Compound, Case, Functional, Remark, Result
amorphous In-Ga-Zn-O (In:Ga:Zn = 5:1:6), "O atom (bonded to 1 In, 1 Ga and 2 Zn; 2.72 Å from the defect) at an O vacancy holding one H (charge -1; as H on metal; the missing O was bonded to 2 In and 2 Zn; nearest metals Zn at 2.0 Å, Zn at 2.1 Å, In at 2.1 Å, In at 2.3 Å and In at 3.7 Å)", LAK on r2SCAN geometries, "such values missed their lab check; a learned potential made the glass; metals trap two of the electrons, and in HSE06 such forms are almost never as stable as charge +1; includes a lasting rearrangement of the glass", quadrupole coupling C_Q of ¹⁷O 1.44 MHz
gas-phase reaction Al(N(CH3)2)2Br → Al(N(CH3)2)Br + N(CH3)2, -, rev-vdW-DF2//PBE0-D3(BJ), not checked against measurements, reaction enthalpy at 298 K 348.4 kJ/mol
glassy In2O3, "O atom (bonded to 3 In; 2.29 Å from the defect) at interstitial H (charge +1; as a hydroxyl; nearest metals In at 2.5 Å, In at 2.6 Å, In at 2.7 Å, In at 2.8 Å and In at 3.0 Å)", HSE06 on r2SCAN geometries, such values missed their lab check; a learned potential made the glass, quadrupole coupling C_Q of ¹⁷O 5.43 MHz
amorphous InGaZnO4 of low density (5.53 g/cm³), "O atom (bonded to 2 In and 1 Ga; 3.84 Å from the defect) at an O vacancy (charge 0; the missing O was bonded to 4 In; nearest metals In at 2.0 Å, In at 2.1 Å, In at 2.5 Å, In at 2.5 Å and Ga at 3.5 Å)", LAK on r2SCAN geometries, such values missed their lab check; a learned potential made the glass, quadrupole coupling C_Q of ¹⁷O 4.91 MHz